Computed values

bond scission of adsorbed C$_2$H$_5$ that gives C$_2$H$_4$* and H* on ruthenium (10-15)
functional: RPBE//rev-vdW-DF2
remark: not checked against measurements
reaction energy (each species adsorbed separately): -0.48 eV

Ir(CH$_2$CHCH$_2$)(CO)$_3$* + H* → Ir(CO)$_3$* + CH$_3$CHCH$_2$* on the Si-terminated IrSi(011) surface (b < a < c)
functional: RPBE//rev-vdW-DF2
remark: this method puts whole depositions too far uphill
reaction energy (each species adsorbed separately): -1.00 eV

bond scission of adsorbed CH$_3$C(CH$_2$)OH that gives CH$_3$C(CH)OH* and H* on copper (111)
functional: RPBE//rev-vdW-DF2
remark: not checked against measurements
reaction energy (each species adsorbed separately): 0.52 eV

hydrogen-covered silicon (001) 2×1 surface, reaction SnCl4(g) + H* → SnCl3* + HCl(g) (exchange with a surface group; the two bonds swap partners) at a surface Si atom, 2.36 nm² supercell
functional: RPBE//r2SCAN+rVV10
remark: not checked against measurements; other bonds change too
reaction energy (from the separated reactants to the separated products): 0.20 eV
reaction energy (from the separated reactants to the adsorbed products, before desorption): 0.28 eV
desorption energy of the gaseous product: -0.08 eV

amorphous Al2O3 with 7.2 OH per nm², reaction [C5H7O2]* + WCl5 → Cl* + [C5H7O2]WCl4* at a full inhibitor layer of acetylacetone (enol) (bound by Hacac + OH* → C5H7O2* + H2O; 3.6 per nm²), less one molecule per cell,, 1.11 nm² cell
functional: rev-vdW-DF2//r2SCAN+rVV10
remark: not checked against measurements; a surface atom is drawn up, over an unknown barrier; includes a rearrangement of the surface; one patch of a glass that a learned potential made; the slab has a lower form
reaction energy (from the separated reactants to the adsorbed products): -1.17 eV

reaction MoO2(acac)* → MoO(acac)* + O* on Mo(111), acac: acetylacetonate
functional: RPBE//rev-vdW-DF2
remark: this method puts whole depositions too far uphill
reaction energy (each species adsorbed separately): -0.04 eV

TiN(100) (clean surface), reaction RuCp2 → C10H9Ru* + H* (by C-H scission, on the surface's metal atoms; RuCp2 = bis(cyclopentadienyl)ruthenium), surface cell area 1.16 nm²
functional: optB88-vdW//r2SCAN+rVV10
remark: not checked against measurements; a structure isn't fully relaxed
reaction energy (from the separated reactants to the adsorbed products): 0.59 eV

rebonded SB step model of otherwise clean Si(001)-(2 × 1), reaction CH3* + H* → CH4(g) (recombinative desorption) at two neighbouring rebonded atoms at a step's foot (Si-CH3 and Ge-H), 4.73 nm² supercell
functional: HSE06-D3(BJ)//r2SCAN+rVV10
remark: not checked against measurements; other bonds change too; the steps were kept buckled, though a level form with spins is lower in some methods
reaction energy (to the separated products): 1.48 eV
reaction energy (to the adsorbed products, before desorption): 1.26 eV
desorption energy of the gaseous product: 0.23 eV

bond scission of adsorbed COOH that gives COH* and O* on rhodium (211)
functional: r2SCAN+rVV10//rev-vdW-DF2
remark: not checked against measurements; the slab's lower magnetic state isn't used
reaction energy (each species adsorbed separately): 0.03 eV

*Al(CH$_3$)$_2$BrCl + *ScBr$_2$ → *Al(CH$_3$)BrCl + *Sc(CH$_3$)Br$_2$ on the mixed Al/Sc-terminated Al$_3$Sc(111) surface
functional: rev-vdW-DF2
remark: this method puts whole depositions too far uphill
reaction energy (each species adsorbed separately): -0.49 eV

the reaction TaCl5* + SiCl3* → TaCl4* + SiCl4* on Si-terminated TaSi2(10-12)
functional: r2SCAN+rVV10//rev-vdW-DF2
remark: this method puts whole depositions too far uphill
reaction energy (each species adsorbed separately): 0.57 eV

amorphous SiO2 with 4.1 OH per nm², reaction O-H* + HfCp(NMe2)3 → O-Hf(C5H5)(NMe2)2* + HNMe2 (HfCp(NMe2)3 = (cyclopentadienyl)tris(dimethylamido)hafnium) at a full inhibitor layer of butyl(dimethylamino)dimethylsilane (bound by SiMe2(nBu)(NMe2) + H* → SiC6H15* + C2H7N; 2.1 per nm²), less one molecule per cell,, 1.45 nm² cell
functional: HSE06-D3(BJ)//r2SCAN+rVV10
remark: not checked against measurements; one patch of a glass that a learned potential made; the slab has a lower form
reaction energy (from the separated reactants to the adsorbed products): -2.01 eV
reaction energy (from the separated reactants to the separated products): -1.61 eV

bond scission of adsorbed CHCHO that gives C$_2$H$_2$* and O* on cobalt (0001)
functional: r2SCAN+rVV10//rev-vdW-DF2
remark: not checked against measurements
reaction energy (each species adsorbed separately): -0.91 eV

hydrogenated amorphous silicon carbonitride (a-SiCN:H, 39 at.% H, Si$_{36}$N$_{22}$C$_{28}$H$_{54}$ cell), reaction Si-H + HBr → Si-Br + H2 of one molecule with one Si-H bond, attack at Si bearing 2 H and 2 C, leaving H attached to 1 Si, one 1.49 Å bond chosen as representative
functional: r2SCAN+rVV10
remark: this method missed its lab check on reaction energies; the glass is a bond-switching model
reaction energy (from the free gas and the empty glass, with the by-product removed to the gas, negative if favourable): -0.84 eV